{"formula": "SnSi₂", "sg": "#225", "xc": "PBEsol", "enthalpy of formation [eV per atom]": 0.69}
{"formula": "perovskite FeTiO₃", "sg": "#62", "observed": "FeTiO3 (ilmenite, R-3): formation enthalpy = -1231.9 kJ/mol (298 K, internally consistent dataset, optimised value)", "xc": "PBEsol", "remark": "not the ground state", "enthalpy of formation [eV per atom]": -2.20}
{"formula": "V₄Mn₂Si₃Ge₂", "sg": "#72", "xc": "PBE", "enthalpy of formation [eV per atom]": -0.39}
{"formula": "SbSe₂F", "sg": "#131", "xc": "PBEsol", "enthalpy of formation [eV per atom]": -0.13}
{"formula": "K2Sb4S7", "sg": "C2/c", "xc": "MS2", "remark": "doubtful: it includes the strain energy of another functional's geometry", "enthalpy of formation [eV per atom]": -0.60}
{"formula": "L21 CrMn2Al", "sg": "Fm-3m", "xc": "PBEsol", "remark": "doubtful", "enthalpy of formation [eV per atom]": -0.17}
{"formula": "Ga2TeSe", "sg": "P-6m2", "xc": "PBE+D3(BJ)", "enthalpy of formation [eV per atom]": -0.40}
{"formula": "CsCl-type LiF", "observed": "LiF (Fm-3m): formation enthalpy = -616 kJ/mol, or -3.192 eV/atom (298 K)", "xc": "LDA", "enthalpy of formation [eV per atom]": -2.86}
{"formula": "VSe₂", "sg": "#205", "xc": "LDA", "remark": "doubtful: it includes the strain energy of another functional's geometry", "enthalpy of formation [eV per atom]": -0.44}
{"formula": "VNb₃C₂N₂", "sg": "#8", "xc": "PBEsol", "enthalpy of formation [eV per atom]": -0.76}
{"formula": "FeMg₄Ca", "sg": "#51", "xc": "PBE", "enthalpy of formation [eV per atom]": 0.11}
{"formula": "Ge₆SiC₃", "sg": "#160", "xc": "rev-vdW-DF2", "enthalpy of formation [eV per atom]": 0.36}
{"formula": "Zn₂Cd₃CaO₆", "sg": "#156", "xc": "LDA", "remark": "doubtful: it includes the strain energy of another functional's geometry", "enthalpy of formation [eV per atom]": -1.51}
{"formula": "ZnScSi", "sg": "#187", "xc": "r2SCAN", "enthalpy of formation [eV per atom]": -0.55}
{"formula": "Al₃GaIn₂Sb₃As₃", "sg": "#8", "xc": "r2SCAN", "enthalpy of formation [eV per atom]": -0.32}
{"formula": "NiCo₂Fe₃", "sg": "#164", "xc": "PBE", "remark": "doubtful: it includes the strain energy of another functional's geometry", "enthalpy of formation [eV per atom]": 0.01}